Computed values

HSE run on PbIrNb (F-43m, no. 216) finished: calculated minimum vertical band gap = 1.908 eV
GGA-PBEsol run on CdS (P42/mnm), -2.4% uniaxial strain along [110] finished: calculated band-gap energy = 1.1 eV [experiment: unstrained CdS (P63mc): band gap 2.42 eV (bulk)]
r²SCAN run on RbKLi2Se2 (P4mm) finished: volume = 26 Å³/atom
HSE run on RhLa2 (R-3m, no. 166), -2.4% biaxial strain in the (0001) plane, other dimensions held finished: frequency of the lowest Γ-point optical mode (negative values denote imaginary frequencies) = 67.48 cm-1
MACE-MPA-0 (machine-learned potential) run on AlWO4 (Cmmm, no. 65), +3.6% biaxial strain in the (010) plane, other dimensions held (remark: doubtful: it relaxed to a cell whose proportions differ from the given one's by over 8%) finished: energy relative to the unstrained structure = 38.57 meV/atom, average of the two in-plane principal stresses (tension taken as positive) = 15.15 GPa
PET-OMAD-S (machine-learned potential) run on IrLiRb2I6 (P-3m1, no. 164), at 2 GPa finished: volume = 32 Å³/atom
r²SCAN run on IrYSi3 (I4mm, no. 107) finished: density of states within about 0.2 eV of the Fermi energy = 0.253 states/eV per atom
SevenNet-0+D3(BJ) (machine-learned potential) run on ThCdNAs (R-3m), +1.5% uniaxial strain along [11-20], other dimensions held finished: frequency of the lowest Γ-point optical mode (negative values denote imaginary frequencies) = 54.30 cm-1
r²SCAN run on VCsOCl4 (C2, no. 5) finished: calculated band-gap energy = 1.5 eV
r²SCAN run on ordered Mg0.25Zn0.75S0.5Te0.5 (Pm, no. 6) finished: formation energy = -0.8 eV atom⁻¹
HSE run on In3AlSb4 (Pm), on the lattice of Ga3AlSb4 finished: calculated band-gap energy = 1.2 eV
PET-OMat-S (machine-learned potential) run on CdSrO2 (R-3m, no. 166) finished: G_VRH = 34.71 GPa, Young's modulus (Voigt–Reuss–Hill average) = 93.69 GPa, C11 = 167.9 GPa, C12 = 90.29 GPa, C13 = 64.31 GPa, C33 = 163.1 GPa